Calculated properties

- SiH4(ads) on O-precovered Mo(110) with an O areal density of 8.0 × 10^14 cm⁻², 1.12 nm² surface supercell: rev-vdW-DF2 (remark: the layer rearranges into a higher form than its reference, and a lower one may exist; an adsorbed state may be short-lived; it may split as it lands) q_Bader(ads) -0.57 e, work function change upon adsorption, ΔΦ 0.05 eV, largest harmonic frequency of the adsorbed species 2172 cm⁻¹
- RuCp2 adsorbed on Ru(0001) precovered with 10.1 H per nm², 1.59 nm² surface supercell: rev-vdW-DF2 (remark: the search may have missed a lower arrangement of the layer) q_Bader(ads) 0.12 e, work function change upon adsorption, ΔΦ -1.23 eV, largest harmonic frequency of the adsorbed species 3157 cm⁻¹